Compound & Symmetry & measured & Theory & Result \\
\hline
Ti2Tl2C & P-3m1, no. 164 & - & r2SCAN+rVV10 & mass density 10.00 g/cm^3; E_coh 4.88 eV/atom; electronic DOS g(EF) 0.534 per eV per atom \\
NaLa7Zr6N14 & R-3, no. 148 & - & r²SCAN & mass density 6.94 g/cm^3; E_compound − E_competing phases 53 meV per atom; E_coh 6.26 eV/atom; electronic DOS g(EF) 0.21 per eV per atom \\
CaY6Mn5O18 & P21 & - & r2SCAN+U & mass density 5.43 g/cm^3; E_compound − E_competing phases 31 meV per atom \\
NdAgThTe4 & P2/m, no. 10 & - & r2SCAN+rVV10 & mass density 6.68 g/cm^3; E_compound − E_competing phases 73 meV per atom \\
SrCaCuO2I2 & P4nc & - & r2SCAN+U+rVV10 & mass density 4.85 g/cm^3; E_compound − E_competing phases 27 meV per atom \\
Ho6MgBi2 & P-62m, no. 189 & - & r²SCAN & mass density 9.08 g/cm^3 \\
Mo2Zn2C & P-3m1 & - & r2SCAN+rVV10 & mass density 8.31 g/cm^3; E_compound − E_competing phases 103 meV per atom; E_coh 4.64 eV/atom; electronic DOS g(EF) 0.54 per eV per atom \\
KLiAu & P4/nmm, no. 129 & - & PBEsol & mass density 5.10 g/cm^3; E_compound − E_competing phases 114 meV per atom; electronic DOS g(EF) 0.47 per eV per atom \\
Ca5YWO7F5 & P1, no. 1 & - & r2SCAN+rVV10 & mass density 4.40 g/cm^3; E_compound − E_competing phases 46 meV per atom; E_coh 6.16 eV/atom \\
rock-salt YN & Fm-3m & density 5.9 g/cm³ (cubic, theoretical density), cohesive energy 1197 kJ/mol, or 6.203 eV per atom (heats of formation) & r²SCAN & mass density 5.83 g/cm^3; E_compound − E_competing phases -334 meV per atom; E_coh 6.41 eV/atom \\
Li2Zr3N4 & P3m1, no. 156 & - & PBEsol & mass density 5.86 g/cm^3; E_compound − E_competing phases 15 meV per atom; electronic DOS g(EF) 0.16 per eV per atom \\
Co2Ni3Te & P63/m, no. 176 & - & r²SCAN & mass density 8.60 g/cm^3; E_compound − E_competing phases 76 meV per atom; E_coh 4.29 eV/atom; electronic DOS g(EF) 0.56 per eV per atom \\